Calculated properties

transition-state theory on optB88-vdW//r2SCAN+rVV10 gives the reaction SiH3(NSi2H6) → SiH2(NSi2H6)* + H* at a full inhibitor layer of butanethiol (bound by BuSH → C4H9S* + ½ H2; 6.1 per nm²) on bare Cu(111) slab (1.48 nm² supercell, gas pressure 10 Pa) (remark: not checked against measurements; a surface atom is drawn up, over an unknown barrier; from a constrained structure, not a true saddle; the final products' energy is unknown; with estimated vibrations) a log10 of the site-normalized net reaction rate in s⁻¹ at 150 °C, with competing channels neglected of -30.4, a log10 of the site-normalized net reaction rate in s⁻¹ at 250 °C, with competing channels neglected of -25.0 and a log10 of the site-normalized net reaction rate in s⁻¹ at 350 °C, with competing channels neglected of -21.3.

transition-state theory on optB88-vdW//r2SCAN+rVV10 predicts that the reaction NiCp2 → C10H9Ni* + H* (by C-H scission; NiCp2 = bis(cyclopentadienyl)nickel) at a full inhibitor layer of (dimethylamino)trimethylsilane (bound by SiMe3(NMe2) → SiC5H14N* + ½ H2; 1.9 per nm²) on bare Ru(0001) slab (1.57 nm² supercell, gas pressure 10 Pa) (remark: not checked against measurements; assumes that the H is carried off; from a constrained structure, not a true saddle; the inhibitors move aside, over an unknown barrier; the top may be a constrained point on the way into the layer; with estimated vibrations) has a log10 of the site-normalized net reaction rate in s⁻¹ at 150 °C, with competing channels neglected of -1.1, a log10 of the site-normalized net reaction rate in s⁻¹ at 250 °C, with competing channels neglected of -1.1 and a log10 of the site-normalized net reaction rate in s⁻¹ at 350 °C, with competing channels neglected of -1.0.

transition-state theory on rev-vdW-DF2//r2SCAN+rVV10 predicts that the reaction Hf(NMe2)4 → C8H23HfN4* + H* (by C-H scission; Hf(NMe2)4 = tetrakis(dimethylamido)hafnium) at a full inhibitor layer of acetone (bound by acetone → C3H5O* + ½ H2; 4.7 per nm²) on bare W(110) slab (1.48 nm² supercell, gas pressure 10 Pa) (remark: not checked against measurements; a product has no bond to the surface, and might desorb; an unconfirmed saddle; assumes that the H is carried off; with estimated vibrations) has a log10 of the site-normalized net reaction rate in s⁻¹ at 150 °C, with competing channels neglected of -20.7, a log10 of the site-normalized net reaction rate in s⁻¹ at 250 °C, with competing channels neglected of -18.0 and a log10 of the site-normalized net reaction rate in s⁻¹ at 350 °C, with competing channels neglected of -16.2.

transition-state theory on r2SCAN+rVV10 gives the reaction Hf(NMe2)4 → HfC8H24N4(H)* (in which the surface's O-H bond parts, with what it took from the surface in brackets; Hf(NMe2)4 = tetrakis(dimethylamido)hafnium) at a full inhibitor layer of p-toluidine (bound by toluidine + OH* → C7H8N* + H2O; 4.2 per nm²) on amorphous HfO2 with 6.7 OH per 100 Å² of surface (1.19 nm² supercell, gas pressure 10 Pa) (remark: not checked against measurements; a higher saddle may lie on the way; a product has no bond to the surface, and might desorb; one patch of a glass that a learned potential made; other bonds change too; the product can fall back, so it assumes a further step that takes 1 s; with estimated vibrations) a log10 of the site-normalized net reaction rate in s⁻¹ at 150 °C, with competing channels neglected of -35.6, a log10 of the site-normalized net reaction rate in s⁻¹ at 250 °C, with competing channels neglected of -29.9 and a log10 of the site-normalized net reaction rate in s⁻¹ at 350 °C, with competing channels neglected of -27.3.

transition-state theory on optB88-vdW//r2SCAN+rVV10 predicts that the reaction Mo(MeCp)(CO)2(NO) → Mo(MeCp)(CO)(NO)* + CO (Mo(MeCp)(CO)2(NO) = dicarbonyl(methylcyclopentadienyl)(nitrosyl)molybdenum) at a full inhibitor layer of bis(dimethylamino)dimethylsilane (bound by SiMe2(NMe2)2 + H* → SiC4H12N* + C2H7N; 2.1 per nm²) on amorphous SiO2 with 4.1 OH per nm² (1.45 nm² cell, gas at 10 Pa) (remark: not checked against measurements; an unconfirmed saddle; one patch of a glass that a learned potential made; the separated products may be too high; the slab has a lower form; with estimated vibrations) has a log10 of the site-normalized net reaction rate in s⁻¹ at 150 °C, with competing channels neglected of -17.3, a log10 of the site-normalized net reaction rate in s⁻¹ at 250 °C, with competing channels neglected of -14.4 and a log10 of the site-normalized net reaction rate in s⁻¹ at 350 °C, with competing channels neglected of -12.4.

transition-state theory on optB88-vdW//r2SCAN+rVV10 gives the reaction Mo(PhEt)2 → Mo(PhEt)* + PhEt (Mo(PhEt)2 = bis(ethylbenzene)molybdenum) on fluorine-functionalized amorphous Al2O3 at a coverage of 7.2 F/nm² (2.22 nm² supercell, gas pressure 10 Pa) (remark: r2SCAN+rVV10 missed its lab check on sticking probabilities; a higher saddle may lie on the way; a lower path may exist; a structure isn't fully relaxed; one patch of a glass that a learned potential made; the saddle covers only part of the step; the slab has a lower form) a log10 of the site-normalized net reaction rate in s⁻¹ at 150 °C, with competing channels neglected of -12.9, a log10 of the site-normalized net reaction rate in s⁻¹ at 250 °C, with competing channels neglected of -8.5, a log10 of the site-normalized net reaction rate in s⁻¹ at 350 °C, with competing channels neglected of -6.8 and a log10 of the site-normalized net reaction rate in s⁻¹ at 450 °C, with competing channels neglected of -5.8.

transition-state theory on rev-vdW-DF2//r2SCAN+rVV10 gives the reaction [C2H5S]* + Ru(tmm)(CO)3 → [C2H5S]Ru(tmm)(CO)2* + CO (Ru(tmm)(CO)3 = tricarbonyl(trimethylenemethane)ruthenium) at a full inhibitor layer of diethyl disulfide (bound by Et2S2 → 2 C2H5S*; 2.8 per nm²), less one molecule per cell, on clean TiN(100) surface (1.78 nm² supercell, gas pressure 10 Pa) (remark: not checked against measurements; a higher saddle may lie on the way; from a constrained structure, not a true saddle; other bonds change too; with estimated vibrations) a log10 of the site-normalized net reaction rate in s⁻¹ at 150 °C, with competing channels neglected of -24.5, a log10 of the site-normalized net reaction rate in s⁻¹ at 250 °C, with competing channels neglected of -20.0 and a log10 of the site-normalized net reaction rate in s⁻¹ at 350 °C, with competing channels neglected of -16.8.

transition-state theory on rev-vdW-DF2//r2SCAN+rVV10 gives the reaction O-H* + Ru(EtCp)2 → O-Ru(EtCp)* + EtCpH (Ru(EtCp)2 = bis(ethylcyclopentadienyl)ruthenium) at a full inhibitor layer of butanethiol (bound by BuSH + OH* → C4H9S* + H2O; 5.8 per nm²), less one molecule per cell, on hydroxylated hexagonal La2O3(0001) (10.0 OH/nm²) (1.20 nm² supercell, gas pressure 10 Pa) (remark: not checked against measurements; from a constrained structure, not a true saddle; the final products' energy is unknown; the slab has a lower form; the surface has many forms, and lower ones may exist; with estimated vibrations) a log10 of the site-normalized net reaction rate in s⁻¹ at 150 °C, with competing channels neglected of -78.1, a log10 of the site-normalized net reaction rate in s⁻¹ at 250 °C, with competing channels neglected of -63.5 and a log10 of the site-normalized net reaction rate in s⁻¹ at 350 °C, with competing channels neglected of -53.5.

transition-state theory on optB88-vdW//r2SCAN+rVV10 gives the reaction CoCp2 → Co(C5H5)* + C5H5* (CoCp2 = bis(cyclopentadienyl)cobalt) at a full inhibitor layer of acetic acid (bound by AcOH → C2H3O2* + ½ H2; 6.8 per nm²) on bare Co(0001) (1.47 nm² cell, gas at 10 Pa) (remark: not checked against measurements; a structure isn't fully relaxed; a surface atom is drawn up, over an unknown barrier; from a constrained structure, not a true saddle; its electronic state is in doubt; the final products' energy is unknown; with estimated vibrations) a log10 of the site-normalized net reaction rate in s⁻¹ at 150 °C, with competing channels neglected of -45.2, a log10 of the site-normalized net reaction rate in s⁻¹ at 250 °C, with competing channels neglected of -36.8 and a log10 of the site-normalized net reaction rate in s⁻¹ at 350 °C, with competing channels neglected of -31.1.

transition-state theory on optB88-vdW//r2SCAN+rVV10 gives the reaction MoO2Cl2 → MoO2Cl* + Cl* at a full inhibitor layer of butylphosphonic acid (bound by BuPO3H2 → PC4H10O3* + H*; 2.8 per nm²) on wurtzite CoO(0001) with 5.7 bridging OH per nm² (a model of native cobalt oxide) (1.40 nm² supercell, gas pressure 10 Pa) (remark: not checked against measurements; the product can fall back, so it assumes a further step that takes 1 s; this method nearly closes the oxide's gap; with estimated vibrations) a log10 of the site-normalized net reaction rate in s⁻¹ at 250 °C, with competing channels neglected of -4.8, a log10 of the site-normalized net reaction rate in s⁻¹ at 400 °C, with competing channels neglected of -6.7 and a log10 of the site-normalized net reaction rate in s⁻¹ at 550 °C, with competing channels neglected of -7.8.